{"compound": "InAuNb₉", "space_group": "#107", "method": "r2SCAN", "volume [Å³/atom]": 18}
{"compound": "V₃MgO₄", "space_group": "#115", "method": "r2SCAN", "volume [Å³/atom]": 10}